compound	symmetry	method	bulk modulus [GPa]
zinc copper oxide ZnCuO$_{2}$	P4/mmm	PBEsol	196